Formula & Space group & Theory & Result \\
\hline
GaAlSb2 & P-4m2 & GGA-PBE & Voigt–Reuss–Hill shear modulus 29.31 GPa; VRH-averaged elastic modulus E 73.09 GPa; stiffness matrix element C11 92.25 GPa; stiffness matrix element C12 18.01 GPa; stiffness matrix element C13 34.26 GPa \\
anti-K2NiF4-type Ca4P2O & - & PET-OMAD-S (machine-learned potential) & Voigt–Reuss–Hill shear modulus 45.79 GPa; VRH-averaged elastic modulus E 110.9 GPa; stiffness matrix element C11 140.4 GPa; stiffness matrix element C12 25.65 GPa; stiffness matrix element C13 29.88 GPa; stiffness matrix element C33 123.6 GPa \\
Pt2Ni2GeSi3 & Pm & PET-OMat-S (machine-learned potential) & Voigt–Reuss–Hill shear modulus 62.41 GPa; VRH-averaged elastic modulus E 165.4 GPa \\
WSSe & P-3m1 & PBE+D3(BJ) & Voigt–Reuss–Hill shear modulus 35.23 GPa; VRH-averaged elastic modulus E 88.12 GPa; stiffness matrix element C11 222.3 GPa; stiffness matrix element C12 47.91 GPa; stiffness matrix element C13 17.96 GPa \\